r2SCAN+rVV10 gives Ti₆SeO₅ (P6̄2m, No. 189) (+2% biaxial strain in the (10-10) plane, other dimensions held) a total energy per atom referenced to zero strain of 13.81 meV/atom and a mean biaxial stress (tension positive) of 9.777 GPa.
hybrid DFT (HSE06) gives ScAgGa (P-6m2) a B0 of 90 GPa.
PET-OMAD-S (machine-learned potential) gives InAl3As2Sb2 (R3m) (+1.5% biaxial strain in the (0001) plane) a lowest optical-branch frequency at the BZ center (negative for an imaginary mode) of 40.45 cm^-1.
DD-r2SCANH predicts that ZrCdAg₂S₄ (I4̄2m, No. 121) (-1% biaxial strain in the (100) plane) has a calculated direct band gap of 2.900 eV.
r2SCAN+D3(BJ) gives GaInS₃ (Cmc2₁, No. 36) (+1.5% biaxial strain in the (010) plane) a largest Ga–ligand distance in the first coordination shell of 2.326 Å and a (010) out-of-plane strain of -1.192 %.
DFT-LDA gives ZnMg₄S₅ (R3m, No. 160) (remark: doubtful: it includes the strain energy of another functional's geometry) an E_form of -1.37 eV atom⁻¹.
DFT (r2SCAN) gives MgZn2O3 (I4/mmm) (+1.5% biaxial strain in the (001) plane) a mean atomic volume of 9.8 A^3/atom.
hybrid DFT (HSE06) predicts that V₄NbZr (F4̄3m, No. 216) (+1% uniaxial strain along [111], other dimensions held) has a calculated E_gap of 0.00 eV.
DFT (PBEsol) gives CdMg₃Se₄ (P4̄3m, No. 215) a highest zone-center phonon frequency of the computed cell of 298.0 cm^-1 and a MgSe–CdSe mixing energy (F4̄3m endmembers as reference) of 0.942 meV/atom.
OFR2 predicts that CaPb₂AsBr₂Cl (P4/mmm, No. 123) has a mean atomic volume of 30.6 A^3/atom.
HISS gives α-B (R-3m) a calculated direct band gap of 2.673 eV. As measured, B (amorphous) has a smallest direct gap of 2.08 eV (298 K, onset of direct absorption, tentative assignment, 0.37 um film, optical absorption).
PET-OMAD-S (machine-learned potential) predicts that Zr₂As (I4/mmm, No. 139) (+1% uniaxial strain along [001]) has a total energy per atom referenced to zero strain of 1.231 meV/atom and an applied uniaxial stress (σ > 0 for tension) of 1.952 GPa.
N12-SX gives Zr₃Se₄TeS (Cm, No. 8) a calculated direct band gap of 1.649 eV.
PET-OMAD-S (machine-learned potential) gives Al₂CuAgO₄ (P6̄m2, No. 187) (+0.5% biaxial strain in the (0001) plane) a directionally averaged lattice thermal conductivity κL at 300 K of 30.62 W/m-K, a phonon thermal conductivity κph in the plane normal to c at 300 K of 34.84 W/m-K, a lattice thermal conductivity κL along c at 300 K of 22.18 W/m-K and an orientation-averaged phonon thermal conductivity at 300 K for isotopically pure material of 30.87 W/m-K.
MACE-MPA-0 (machine-learned potential) gives Al₆Hf₂Y (P6/mmm, No. 191) (remark: without LO-TO splitting) a highest phonon wavenumber at q = 0 (without LO–TO splitting) of 433 cm^-1.
PET-OMat-S (machine-learned potential) gives Ru₂NbZr (P4/mmm, No. 123) a mean atomic volume of 16.7 A^3/atom.
DFT (r2SCAN) gives InCuSSe (I2₁2₁2₁, No. 24) an E_form of -0.60 eV atom⁻¹.
DFT-LDA predicts that GaAlSSe2 (Cc) has a calculated E_gap of 2.00 eV.
DFT-LDA predicts that CuLuO₂ (R3̄m, No. 166) (+2% biaxial strain in the (10-10) plane) has a total energy per atom referenced to zero strain of 9.975 meV/atom and a mean biaxial stress (tension positive) of 5.792 GPa.
hybrid DFT (HSE06) gives Co₃Ni₂ (I4/mmm, No. 139) a total magnetic moment per atom of 1.43 Bohr magnetons per atom. As measured, Co0.6Ni0.4 (alloy, Fm-3m) has a saturation moment per atom of 1.33 μB.
hybrid DFT (HSE06) gives GeSi₅C₂ (Pmm2, No. 25) (+2.4% uniaxial strain along [100]) a lowest optical-branch frequency at the BZ center (negative for an imaginary mode) of 107.2 cm^-1.
DFT (PBEsol) predicts that NbPt6Sn (P4/mmm) (remark: without LO-TO splitting) has a highest phonon wavenumber at q = 0 (without LO–TO splitting) of 211 cm^-1.
HLE16 predicts that Ge₂O₃ (R3̄, No. 148) has an effective mass of electrons of 1.23 m_0.
PET-OMAD-S (machine-learned potential) predicts that PtGaGe (F-43m) has a mean atomic volume of 17.5 A^3/atom.
SCAN gives Zn₄CaTe₅ (I4̄m2, No. 119) an effective mass of electrons of 0.13 m_0.
SevenNet-l3i5 (machine-learned potential) predicts that TiTa2W (C2) has a highest zone-center phonon frequency of the computed cell of 226.5 cm^-1 and a TiW₃–TiTa₃ mixing energy (Immm endmembers as reference) of -69.73 meV/atom.
hybrid DFT (HSE06) predicts that Ba2PtO4 (Pbam) has a calculated direct band gap of 2.396 eV.
DFT (r2SCAN) gives ZnMgGeO₄ (Imma, No. 74) a mass per unit volume of 5.229 g cm⁻³, an average nearest-neighbor distance ⟨dNN⟩ of 1.919 Å, a lattice parameter a of 5.868 Å, a cell length b of 5.879 Å, a c-axis lattice parameter of 8.334 Å and an average bond length from Ge to its 6 closest atoms of 1.924 Å.
vdW-DF3-opt2 predicts that Pb₂Ge₇Si₃ (P3m1, No. 156) has an electronic density of states near the Fermi level (within about 0.4 eV) of 0.194 states/eV per atom.
SevenNet-l3i5 (machine-learned potential) predicts that PtRh₂Mo₃ (P3m1, No. 156) has a lowest optical-branch frequency at the BZ center (negative for an imaginary mode) of 42.01 cm^-1.
r2SCAN+rVV10 predicts that r-boron nitride (+1.5% uniaxial strain along [11-20]) has an average Poisson strain of -0.147 %.
DFT (PBEsol) predicts that Cu₂NiTi (P4/nmm, No. 129) (remark: without LO-TO splitting) has a highest phonon wavenumber at q = 0 (without LO–TO splitting) of 291 cm^-1.